| crystal | symmetry | case | theory | result |
|---|---|---|---|---|
| α-oxygen | C2/m | - | DFT (LDA) | me* 2.67 mₑ |
| La5As4Sb | I4/mmm | -0.75% biaxial strain in the (001) plane | DFT-r2SCAN | lattice parameter a 4.406 Å; c 31.40 Å; volumetric mass density 6.079 g/cm³; mean nearest-neighbor separation 3.088 Å; distance from lanthanum to the closest atom in its first coordination shell 3.060 Å; maximum first-shell bond length around lanthanum 3.256 Å |
| Cu7Ru | Fm-3m | - | DFT-r2SCAN | volumetric mass density 9.549 g/cm³; mean nearest-neighbor separation 2.560 Å; lattice parameter a 7.241 Å; ⟨dNN⟩ (Cu site, 12-fold coordination) 2.560 Å |
| Al3As4In2Sb | Imm2 | - | PET-OMat-S (machine-learned potential) | VRH shear modulus G 29.56 GPa; isotropic Young's modulus in the Voigt–Reuss–Hill (VRH) scheme 75.28 GPa; polycrystalline Poisson's ratio ν (Hill average) 0.274; calculated Vickers hardness (empirical relation) 4.463 GPa; polycrystalline longitudinal elastic wave velocity vl 4.593 km s⁻¹; transverse wave speed cT in a polycrystalline solid 2.564 km s⁻¹ |